DFT results

Calculations on the reaction Si-O + HCl → Si-Cl + H-O of one molecule with one Si-O bond in Al₂SiO₅ (amorphous) (reacting bond Si–O, d = 1.57 Å, one site picked for a low TS, attacked Si: 4 O neighbours, leaving O: 1 Si, 1 Al neighbours at 134° to the bond, initial state with the molecule next to it) with r²SCAN+rVV10 (remark: a learned potential made the glass; other bonds change too) yield a distance from the attacked Si to the leaving O of 1.60 Å, a distance from the attacked Si to the molecule's Cl of 3.52 Å, a distance from the molecule's Cl to the transferred H of 1.35 Å and a distance from the leaving O to the transferred H of 1.48 Å.
Calculations on the band of the umbrella of CH3 bonded to N (mixed with the antisymmetric deformation of CH3 bonded to Si; 2 modes per cell) at the reacting site after the step SiMe3(NMe2) → SiMe3* + NMe2* on uncovered (110) face of copper (1.1 nm² per periodic cell) with r²SCAN+rVV10 (remark: the product may have lower forms) yield a share of the named motion in the band of 73 %.
Calculations on an O atom (bonded to 1 In and 3 Zn; 2.84 Å from the defect) at an O vacancy (charge +2; the missing O was bonded to 2 In and 2 Zn; nearest metals In at 2.4 Å, In at 2.5 Å, Zn at 2.5 Å, Zn at 2.9 Å and Zn at 2.9 Å) in amorphous In-Zn oxide (In:Zn = 1:3) with r²SCAN (remark: not checked against measurements; a learned potential made the glass; without the cell's charged background, about 0.2 eV higher per unit of positive charge; with the core hole its sign may differ) yield an initial-state O 1s binding-energy shift (relative to its element's mean in the defect-free film) of -0.08 eV and an initial-state O 1s binding-energy shift (relative to the same atom without the defect) of 0.14 eV.
With r²SCAN with semicore states, we obtain for an O atom (bonded to 2 In and 2 Zn at 1.96 to 2.23 Å) in amorphous indium zinc oxide with an atomic In:Zn ratio of 2:1 (no defects, quench #4) (remark: such values missed their lab check; a learned potential made the glass) a quadrupole coupling C_Q of ¹⁷O of 1.91 MHz.